With r2SCAN meta-GGA, we obtain for monoclinic rubidium sodium scandium selenide RbNa2Sc3Se6 in #8 (remark: doubtful) a reciprocal of the direction-averaged inverse hole effective mass of 0.465 m₀.

Calculations on orthorhombic OSY in #64 with r2SCAN meta-GGA yield a reciprocal of the direction-averaged inverse hole effective mass of 0.605 m₀.

Calculations on monoclinic CsHS3 in #4 with HSE06 hybrid DFT (remark: doubtful) yield a reciprocal of the direction-averaged inverse hole effective mass of 2.513 m₀.

Calculations on BaGeTeO6 in P-6c2 with r2SCAN+D3(BJ)-ATM yield a reciprocal of the direction-averaged inverse hole effective mass of 1.681 m₀.

With r2SCAN meta-GGA, we obtain for Cu2SnCl6 in R-3 (remark: doubtful) a reciprocal of the direction-averaged inverse hole effective mass of 4.604 m₀.

With WC, we obtain for cubic potassium sodium tantalum oxide KNaTa2O6 in #225 (remark: doubtful) a reciprocal of the direction-averaged inverse hole effective mass of 1.544 m₀.

Calculations on monoclinic cadmium zirconium oxide Cd2Zr3O8 in #12 with r2SCAN+D3(BJ)-ATM (remark: doubtful) yield a reciprocal of the direction-averaged inverse hole effective mass of 1.781 m₀.

With r2SCAN+SOC, we obtain for Ba3BN3 in P4/mmm (remark: doubtful) a reciprocal of the direction-averaged inverse hole effective mass of 0.559 m₀.

Calculations on Cs3RbCl4 in Cmmm with r2SCAN meta-GGA (remark: doubtful) yield a reciprocal of the direction-averaged inverse hole effective mass of 1.935 m₀.

With DFT (PBEsol), we obtain for ZrTa3O6 in R-3 a reciprocal of the direction-averaged inverse hole effective mass of 2.324 m₀, a GH of 64.70 GPa, a VRH-averaged elastic modulus E of 169.2 GPa, a C11 of 227.2 GPa, a C12 of 107.8 GPa and a C13 of 103.5 GPa.

With DFT-LDA, we obtain for rhombohedral strontium lanthanum oxide Sr3La4O9 in #155 a reciprocal of the direction-averaged inverse hole effective mass of 2.347 m₀.

With DFT (PBEsol), we obtain for trigonal rubidium sodium zinc phosphide RbNaZn2P2 in #164 a reciprocal of the direction-averaged inverse hole effective mass of 0.192 m₀, a GH of 28.94 GPa, a VRH-averaged elastic modulus E of 70.59 GPa, a C11 of 131.1 GPa and a C12 of 38.28 GPa.

With DFT-LDA, we obtain for Pb2Sb2O7 in Imma a reciprocal of the direction-averaged inverse hole effective mass of 1.523 m₀.

With SG4, we obtain for CsRbNa2S2 in P4mm a reciprocal of the direction-averaged inverse hole effective mass of 1.257 m₀, a GH of 11.48 GPa, a VRH-averaged elastic modulus E of 29.39 GPa, a C11 of 42.08 GPa and a C12 of 7.35 GPa.

With DFT (PBEsol), we obtain for monoclinic cesium rubidium potassium bromide CsRbK2Br4 in #10 a reciprocal of the direction-averaged inverse hole effective mass of 1.467 m₀, a GH of 7.00 GPa, a VRH-averaged elastic modulus E of 18.01 GPa, a VRH Poisson's ratio of 0.286 and a longitudinal acoustic velocity (polycrystalline average) of 2.675 km/s.

With PBEsol+D3(BJ), we obtain for tetragonal BrH2ISr2 in #99 a reciprocal of the direction-averaged inverse hole effective mass of 0.623 m₀, a GH of 24.72 GPa, a VRH-averaged elastic modulus E of 61.49 GPa, a C11 of 78.62 GPa and a C12 of 26.11 GPa.

Calculations on rhombohedral scandium gold sulfide ScAuS2 in #160 with r2SCAN meta-GGA yield a reciprocal of the direction-averaged inverse hole effective mass of 0.439 m₀.

Calculations on monoclinic barium strontium hafnium sulfide BaSrHf3S8 in #8 with DFT-LDA (remark: doubtful) yield a reciprocal of the direction-averaged inverse hole effective mass of 1.522 m₀.

With mTASK, we obtain for monoclinic cadmium niobium oxide Cd3Nb2O8 in #12 a reciprocal of the direction-averaged inverse hole effective mass of 2.286 m₀.

With DFT-LDA, we obtain for orthorhombic Bi2O6S in #68 (remark: doubtful) a reciprocal of the direction-averaged inverse hole effective mass of 1.787 m₀.

With r2SCAN meta-GGA, we obtain for orthorhombic Ag3NbSe2Te2 in #35 a reciprocal of the direction-averaged inverse hole effective mass of 0.508 m₀, a GH of 10.88 GPa, a VRH-averaged elastic modulus E of 28.09 GPa, a VRH Poisson's ratio of 0.290 and a longitudinal acoustic velocity (polycrystalline average) of 2.588 km/s.

With r2SCAN meta-GGA, we obtain for orthorhombic cesium magnesium copper selenide CsMgCuSe2 in #67 (remark: doubtful) a reciprocal of the direction-averaged inverse hole effective mass of 1.119 m₀.

With r2SCAN+D3(BJ), we obtain for tetragonal Ga2GeTe in #122 a reciprocal of the direction-averaged inverse hole effective mass of 0.109 m₀.

Calculations on tetragonal Al3CuP2Te2 in #115 with HISS (remark: doubtful) yield a reciprocal of the direction-averaged inverse hole effective mass of 0.564 m₀.